First-principles data

compound & symmetry & system & theory & remark & result \\
\hline
Fe2CrCSn & P4/mmm & -1% biaxial strain in the (001) plane & r²SCAN & doubtful & cell volume per atom 12.2 Å³ per atom \\
CdHg2S2Se & Cmc21 & - & TPSSh & - & theoretical band gap 0.68 eV \\
VRuFeIn & F-43m & - & HSE06 & - & heat of formation 0.13 eV atom⁻¹ \\
Ta2Mn3Ge & R-3m & 120° spin configuration & PBEsol & - & cell volume per atom 13.3 Å³ per atom \\
Hg2GeSiAs4 & P1 & - & r²SCAN & doubtful: it includes the strain energy of another functional's geometry & heat of formation 0.06 eV atom⁻¹ \\
Ti2CuAl2 & I4mm & - & HSE06 & - & D(E) averaged from about 0.2 eV below to about 0.2 eV above E_F 0.380 states/eV per atom \\
NpPt2 & Fd-3m & - & PBEsol+SOC & - & net magnetization 1.16 μB/atom \\
NbNi7 & Fm-3m & - & LDA+SOC & - & D(E) averaged from about 0.2 eV below to about 0.2 eV above E_F 1.319 states/eV per atom; highest spin magnetic moment among all atomic sites 0.000 Bohr magnetons \\
LuMn6Se8 & Fm-3m & - & BLYP & not the ground state & D(E) averaged from about 0.4 eV below to about 0.4 eV above E_F 0.880 states/eV per atom; degree of spin polarisation around E_F -58.51 %; highest spin magnetic moment among all atomic sites 3.769 Bohr magnetons \\
Hg2PbTe3 & Cmc21 & - & PBEsol & doubtful & m_e* 0.43 m_0 \\
Pt2CuAl & P2/m & - & MACE-MPA-0 (machine-learned potential) & without LO-TO splitting & highest Γ-point phonon frequency 279 cm^-1 \\
ScInGa2S6 & Imm2 & - & HSE06 & - & theoretical E_g^dir 1.100 eV; orientationally averaged effective hole mass (harmonic average) 0.468 m_0 \\